Calculated properties

| Crystal | Space group | System | Functional | Result |
|---|---|---|---|---|
| Sr2PbSn3O9 | P4/mmm | at 4 GPa | PET-OMat-S (machine-learned potential) | volume 13.6 Å³ per atom |
| WTiCN | P3m1 | uniaxial [0001] strain of -2% | GGA-PBEsol | density of states within about 0.2 eV of the Fermi level 0.539 states/eV per atom; mean Fermi velocity 2.399 10⁵ m/s; largest spin moment on one atom 0.002 μB; energy relative to the unstrained cell 9.897 meV/atom; uniaxial stress, positive in tension -15.71 GPa |
| NbZrHfN₃ | I4mm | - | PET-MAD-S 1.6 (machine-learned potential) | volume 11.6 Å³ per atom |
| AlIn₅As₆ | P3m1 | - | LAK | calculated band gap 1.00 eV |